DFT results

Within PBEsol on r²SCAN geometries, germanium impurity atoms dissolved in hexagonal TiB₂ (P6/mmm) (rich limits set by the pure elements or spontaneous vacancies, ignoring other compounds) (remark: the same calculation in r2SCAN missed its lab check; may not be converged with the cell's size; this route is in doubt) is found to have an activation energy for Ti-vacancy-mediated diffusion at equilibrium under Ti-rich conditions, referenced to the most stable site of 14.40 eV and a B-rich equilibrium activation enthalpy of diffusion via V_Ti, with its most stable site as the zero of energy of 6.51 eV.